Calculated properties

With optB86b-vdW, we obtain for monoclinic S$_2$Se$_2$SnTi (space group Cm, no. 8) a D(E) averaged from about 0.2 eV below to about 0.2 eV above E$_F$ of 0.251 states/eV per atom. With HSE06, we obtain for tetragonal AlRh$_2$W (space group P4/mmm, no. 123) (-1% (100) biaxial strain) a D(E) averaged from about 0.2 eV below to about 0.2 eV above E$_F$ of 0.199 states/eV per atom, a mean carrier speed at the Fermi energy of 8.888 10⁵ m/s, an E$_{strained}$ − E$_{unstrained}$ of 5.421 meV atom⁻¹ and an average of the two in-plane principal stresses (tension taken as positive) of -6.298 GPa. Calculations on tetragonal FLuS (space group P4/nmm, no. 129) with MS-B86bl yield a calculated band gap of 1.65 eV. With PBEsol, we obtain for trigonal Al$_2$InN$_4$Y (space group P3m1, no. 156) (remark: without LO-TO splitting) a highest phonon wavenumber at q = 0 (without LO–TO splitting) of 771 1/cm. Calculations on monoclinic Cl$_6$MnRh (space group C2, no. 5) (spin-parallel state) with r2SCAN+rVV10 yield a largest single-site spin moment (m$_{max}$) of 3.849 Bohr magnetons. With MACE-MPA-0 (machine-learned potential), we obtain for tetragonal OSe$_2$TeY (space group P4/nmm, no. 129) a VRH shear modulus G of 23.46 GPa, a VRH-averaged elastic modulus E of 61.04 GPa, an elastic stiffness constant C$_{11}$ of 115.6 GPa, an elastic stiffness constant C$_{12}$ of 59.90 GPa, an elastic stiffness constant C$_{13}$ of 31.42 GPa and an elastic stiffness constant C$_{33}$ of 47.67 GPa. With r2SCAN+rVV10, we obtain for orthorhombic CaIrPd (space group Imma, no. 74) a mean atomic volume of 18.0 Å^3/atom. With rVV10, we obtain for Nb4WSe10 (space group R3m) (+3% biaxial strain in the (0001) plane) a mean atomic volume of 23.4 Å^3/atom. With PET-MAD-S 1.6 (machine-learned potential), we obtain for orthorhombic AlIn$_6$La$_8$Tl (space group Fmm2, no. 42) a bulk modulus of 54 GPa. Calculations on tetragonal In$_3$Mn$_2$Pt (space group P4/mmm, no. 123) (lattice fixed to that of Mn$_2$NiIn$_3$) with PBEsol+DMFT yield a largest paramagnetic-state d-shell local moment at long times of 3.314 Bohr magnetons and an instantaneous d-shell moment (maximum over sites) of 3.495 Bohr magnetons. With rSCAN, we obtain for rhombohedral BiMn$_2$Sb (space group R-3m, no. 166) (lattice fixed to that of Sc$_2$SbBi) a net magnetization of 2.04 Bohr magnetons per atom. With MACE-MPA-0 (machine-learned potential), we obtain for Cu4P2BrCl (space group I-4) a formation energy per atom of -0.12 eV/atom.